Calculated properties

Formula & Symmetry & Method & V/N [Å^3/atom] \\
\hline
Ca16 Fe1 O32 Si7 & P1, #1 & r2SCAN0 & 12.2 \\